| formula | space group | method | result |
|---|---|---|---|
| rhombohedral Zn2CeRbBr8 | R-3, No. 148 | r²SCAN+U shifted to the HSE06 gap | n⊥c (λ = 589 nm) 1.76; refractive index nc at 589 nm 1.78 |
| tetragonal Ir4Ti4Zr5 | I4/m, No. 87 | r2SCAN meta-GGA | mean interband ε″ (800–2500 nm) 47 |